With r2SCAN-D4//ωB97X-D3(BJ), we obtain for the gas-phase dissociative ionization e⁻ + IrH2 → IrH + H⁺ + 2 e⁻ (remark: not checked against measurements) a thermochemical threshold energy at 0 K of 16.73 eV.
Calculations on the Cu(Si) defect in 4H-carborundum (P63mc, #186) (Si(h) site, total magnetization 2 μ_B (q = +1) and 3 μ_B (q = 0)) with DD-r2SCAN (remark: the spin is unsure) yield a mass-weighted displacement ΔQ between the charge states (+1/0) of 0.55 amu^½ Å and a largest displacement of an atom between the charge states (+1/0) of 0.03 Å.
With rev-vdW-DF2, we obtain for the reaction Al(C2H5)2F* → Al(C2H5)F* + C2H5* on Al/Ni-terminated NiAl(110) (remark: this method puts whole depositions too far uphill) a reaction energy (each species adsorbed separately) of 0.09 eV.
Calculations on the band of the in-plane vibration of H bonded to three Ru (the lower in wavenumber of 2 such; one mode per cell) at the reacting site before the step NMe2* + H* → HNMe2 (earlier: HNMe2 dissociates at a bond to H) on Ru(0001) (clean) (in-plane cell area of 1.0 nm²) with rev-vdW-DF2 (remark: such values missed their lab check in r2SCAN+rVV10) yield a harmonic wavenumber of 756 cm-1.
With r2SCAN+rVV10, we obtain for HCl/porous graphene (one molecule, free-standing sheet, one C6 ring removed, 6 rim atoms with one H each) (remark: r2SCAN+rVV10 missed its lab check on the few such cases measured) an energy relative to the free gas (at the transition state for passing through) of 2.37 eV, an adsorption energy (in its physisorption well, negative if bound) of -0.261 eV and a barrier to pass through the sheet from its physisorption well of 2.63 eV.
Calculations on the loss of SiH3 from La(SiH3)3 to give La(SiH3)2 in the gas phase with CCSD(T)//ωB97X-D3(BJ) (remark: not checked against measurements) yield a bond dissociation energy at 0 K of 2.32 eV.
With transition-state theory on r2SCAN+rVV10, we obtain for the reaction O-H* + Hf(NMe2)4 → O-Hf(NMe2)3* + HNMe2 (Hf(NMe2)4 = tetrakis(dimethylamido)hafnium) at a full inhibitor layer of acetylacetone (enol) (bound by Hacac + OH* → C5H7O2* + H2O; 3.1 per nm²) on amorphous Ta2O5 surface bearing 4.7 OH groups per nm² (1.27 nm² supercell, gas pressure 10 Pa) (remark: not checked against measurements; from a constrained structure, not a true saddle; one patch of a glass that a learned potential made; the slab has a lower form; with estimated vibrations) a Arrhenius activation energy of the reaction from the adsorbed state (250 °C) of 0.47 eV, a log10 of the prefactor of the reaction from the adsorbed state in s⁻¹ (250 °C) of 8.5, a log10 of the rate constant of the reaction from the adsorbed state in s⁻¹ (250 °C) of 3.9, a log10 of the reverse rate constant in s⁻¹ (250 °C) of 5.0 and a log10 of the reaction probability per collision (250 °C) of -8.1.
Calculations on the Ti(i) defect in zinc-blende indium(III) phosphide (F-43m, #216) with DD-RSH-CAM (remark: a lower state may be missing; a further charge may be stable; this method missed its lab check) yield a lowest stable charge of 0.00 e.
Calculations on atomic N adsorbed on β-Si3N4(0001) with 6.0 F and 6.0 NH per nm² (coverage 0.67 per nm²) with r2SCAN+rVV10 (remark: a bond of the surface opens) yield a net Bader charge on the adsorbate of -0.92 e, a vacuum level shift on adsorption of 0.25 eV and a magnitude of the adsorbate's Hirshfeld spin moment of 0.55 μB.
Calculations on an H atom (of a hydroxyl; nearest O at 1.008 and 1.55 Å; its O has Ga at 1.95 Å (which has 3 O), In at 2.14 Å (6 O)) at interstitial H (charge -1; as a hydroxyl; nearest metals Ga at 2.4 Å, In at 2.5 Å, Ga at 2.8 Å, Ga at 2.9 Å and In at 3.0 Å) in amorphous In-Ga-Zn-O (In:Ga:Zn = 1:2:1) with LAK on r2SCAN geometries (remark: such values missed their lab check, which had only other elements; a learned potential made the glass; it may ionize in a larger cell; metals trap two of the electrons, and in HSE06 such forms are almost never as stable as charge +1; includes a lasting rearrangement of the glass) yield a quadrupole coupling C_Q of ²H of 0.174 MHz and a field-gradient asymmetry η of 0.08.
With ωB97M-V//ωB97X-D3(BJ), we obtain for the gas-phase dissociative ionization e⁻ + Rh(Me-amd)(CO) → Rh(CO)⁺ + Me-amd + 2 e⁻ (Me-amd: N,N'-dimethylacetamidinato) (remark: not checked against measurements) a thermochemical threshold energy at 0 K of 10.70 eV.
Calculations on the first-order saddle point on the gas-phase addition pathway from MoOF4 + H2 to MoH(OH)F4 (on the S = 0 spin surface) with ωB97X-D3(BJ) yield a magnitude of the imaginary frequency of 1542 cm-1, a Mo-H distance (additional bond between the two reactants) of 1.91 Å, a Mo-H Mayer bond order (additional bond between the two reactants) of 0.23 and a total Hirshfeld charge on the first reactant's atoms of -0.07 e.
With HISS, we obtain for N on O's site in amorphous In-Ga-Zn oxide (In:Ga:Zn = 2:1:2) (at an O site originally bonded to Zn at 1.97 Å, In at 2.04 Å, In at 2.09 Å, Fermi level at the conduction band minimum, against ½N2 and ½O2) (remark: a learned potential made the glass; not checked against measurements, and a related check on crystals missed; one site in one model) a formation energy (charge +1) of 6.25 eV and a formation energy (charge -1) of 4.54 eV.
Calculations on the dissociation of adsorbed CH2OH into adsorbed CHOH and H on the Co/Si-terminated CoSi2(110) surface with harmonic transition-state theory on RPBE//rev-vdW-DF2 yield a log10 of the forward rate constant in s⁻¹ (200 °C) of 7.8, a log10 of the forward rate constant in s⁻¹ (300 °C) of 8.8, a log10 of the forward rate constant in s⁻¹ (400 °C) of 9.5 and a log10 of the backward rate constant in s⁻¹ (300 °C, per site at unit coverages) of 9.2.
With RPBE + transition-state theory with r2SCAN vibrations, we obtain for ZrAl (Cmcm) (0.2 at.% excess Zr) (remark: the same calculation in r2SCAN missed its lab check on diffusion in compounds; a lower path may exist) a Arrhenius activation energy at 300 °C of the net-transport (not tracer) diffusivity of Zr (along c) of 1.88 eV, a log10 of the net-transport (not tracer) diffusivity of Zr in cm²/s at 100 °C (along c) of -31.2, a log10 of the net-transport (not tracer) diffusivity of Zr in cm²/s at 300 °C (along c) of -22.3 and a log10 of the net-transport (not tracer) diffusivity of Zr in cm²/s at 400 °C (along c) of -19.9.
With r2SCAN+rVV10, we obtain for initially bare Si0.5Ge0.5(100), with buckled dimers (p(2×2)), after adsorbing 1.6 HF per nm² (surface area of 1.23 nm² per cell) (remark: one random arrangement of the alloy) a mean Bader charge (added H bonded to 1 Si) of -0.66 e and a mean H-Si bond length (added H bonded to 1 Si) of 1.493 Å.
Calculations on C2H4 adsorbed on the N termination of epsilon-TaN(10-11) with optB88-vdW//rev-vdW-DF2 (remark: the same calculation in rev-vdW-DF2 missed its lab check) yield an adsorption energy (negative if bound) of -2.05 eV and a formation energy (against CH4(g) and H2(g)) of 0.26 eV.
Calculations on adsorbed HCN on the Mo–Si-terminated t-MoSi2(110) surface (t = tetragonal) with detailed balance with unit sticking on rev-vdW-DF2 (remark: this method missed its lab check on binding energies) yield a log10 of the desorption rate constant in s⁻¹ (200 °C) of -5.6, a log10 of the desorption rate constant in s⁻¹ (300 °C) of -1.6 and a log10 of the desorption rate constant in s⁻¹ (400 °C) of 1.2.
Calculations on the Co(i) defect in α-gallium(III) nitride (charge +1, spin 1, about C3v symmetry, nucleus: Ga with 4 N at 1.94 to 1.96 Å, 3.81 Å from the atom with the most spin, mean of 3 alike) with HSE yield a quadrupole coupling eQVzz/h of ⁶⁹Ga of -3.02 MHz, a field-gradient asymmetry η of 0.81 and a net spin on the atom (in its Voronoi cell) of 0.001 electrons.
With GGA-PBEsol, we obtain for non-polar orthorhombic Hf0.5Zr0.5O2 (space group Pbcn) co-doped with 12.5 cat.% Sc and 12.5 cat.% Nb (fully relaxed, single Hf12Zr12Sc4Nb4O64 SQS) (remark: not checked against measurements) a shortest edge of the pseudocubic cell of 4.903 Å, a middle edge of the pseudocubic cell of 5.181 Å and a longest edge of the pseudocubic cell of 5.697 Å.
Calculations on an O atom (bonded to 2 In, 1 Ga and 1 Zn at 1.95 to 2.26 Å) in amorphous In-Ga-Zn-O (In:Ga:Zn = 1:1:2) (pristine structure from quench run 6) with r²SCAN (remark: such values missed their lab check; a learned potential made the glass) yield a quadrupole coupling C_Q of ¹⁷O of -2.62 MHz and a field-gradient asymmetry η of 0.85.
With rev-vdW-DF2, we obtain for CH2CCCHCHCHCC/IrAl(110) with mixed Al/Ir termination a net Bader charge on the adsorbate of -2.03 e, a work function change on adsorption (one adsorbate per 1.02 nm²) of -0.85 eV and a highest harmonic wavenumber of the adsorbate of 3093 cm-1.
With r²SCAN, we obtain for wurtzite AlN containing 33.3 at.% scandium relative to total cations ((0001) film, equibiaxial strain -1%, one SQS realization, cell contents Al32Sc16N48) (remark: not checked against measurements) a lattice constant a of 3.231 Å and a lattice constant c of 5.073 Å.
Calculations on the gas-phase dissociation TeCl(OiPr)⁻ → TeCl + OiPr⁻ with ωB97M-V//ωB97X-D3(BJ) (remark: not checked against measurements) yield a dissociation energy at 0 K of 2.49 eV.
With optB88-vdW//rev-vdW-DF2, we obtain for the elementary step CHCHCCHC* + * → CHCCHC* + CH* on Co(0001) (remark: the same calculation in rev-vdW-DF2 missed its lab check) an activation barrier from the adsorbed reactant of 1.21 eV.
With transition-state theory on r2SCAN+rVV10 (no better than guessing on published processes), we obtain for the initial uptake of bis(cyclopentadienyl)dihydridomolybdenum after the inhibitor bis(dimethylamino)dimethylsilane (100 Pa; a full layer wherever it stays) on bare TiN(100) versus amorphous Al2O3 with 7.2 OH per nm² (p_precursor = 10 Pa) (remark: this method missed its lab check on sticking probabilities; first steps on ideal surfaces, not a film's selectivity; one patch of a glass that a learned potential made; the slab has a lower form; this approach missed its lab check on selectivity; uptake on TiN(100) may be too low) a log10 of the uptake rate on TiN(100) over that on Al2O3 (150 °C) of 6.8.
With GGA-PBEsol, we obtain for Hf0.75Zr0.25O2, polar orthorhombic phase (Pca21) (zero external stress, one special quasi-random Hf24Zr8O64 cell, domain-wall-free switching with interchange of the spacer and polar layers) (remark: not checked against measurements) a spontaneous polarization (half the charge switched along c) of 54.4 μC/cm².
Calculations on an Al atom (in CH3Al; bonded to C, and to 4 W of the surface) of reacted AlMe3 (split into CH3Al (on W) and 2 × CH3 (on W)) on W(110) (clean surface) (0.88 nm⁻² coverage) with RPBE ΔSCF on r2SCAN+rVV10 geometries (remark: not checked against measurements; other products may be lower) yield a core-level Al 2p3/2 binding-energy shift (relative to Al bonded to 3 C in gaseous AlMe3, after adding the adsorbate-free surface's work function) of -2.66 eV.
Calculations on an O atom (neighbours Ga at 1.83 Å (which has 4 O), Zn at 1.94 Å (5 O), Zn at 2.05 Å (6 O), In at 2.61 Å (6 O)) in am-InGaZnO4 (sample 7, generated by quenching, no defect introduced, smeared by 1 eV, energy axis anchored to the peak position measured for ZnO) with LAK with a full core hole on r2SCAN geometries (remark: not checked against measurements; a learned potential made the glass) yield a peak cross-section of the O K-edge absorption (1st of 4 peaks) of 0.85 Mb, a peak cross-section of the O K-edge absorption (2nd of 4 peaks) of 0.87 Mb, a peak cross-section of the O K-edge absorption (3rd of 4 peaks) of 0.71 Mb and a peak cross-section of the O K-edge absorption (4th of 4 peaks) of 0.36 Mb.
With transition-state theory on r2SCAN-D4//PBE0-D3(BJ) with Lindemann falloff, we obtain for the gas-phase reaction Al(CH3CH(CH2)CH3)2Cl → AlH(CH3CH(CH2)CH3)Cl + CH3C(CH2)CH3 (remark: the same calculation in ωB97M-V missed its lab check on main-group rates; the saddle lies below the separated products) a log10 of the rate constant in s⁻¹ (300 °C, in 100 Pa of N2) of 4.2.
With ωB97X-D3(BJ), we obtain for the gas-phase insertion pathway from Zn(CH3)2 + SiF2 to Zn(SiF2CH3)(CH3) a Hirshfeld charge on the Zn in the product of 0.42 e and a Hirshfeld charge on the Si in the product of 0.32 e.
With RPBE//rev-vdW-DF2, we obtain for cleavage of hydrogen from surface-bound Ta(CH3)2, with Ta(CH2)(CH3) and H both staying adsorbed, on Al3Ta(110) terminated by aluminum (remark: this method puts whole depositions too far uphill) a reaction energy (each species adsorbed separately) of 0.49 eV.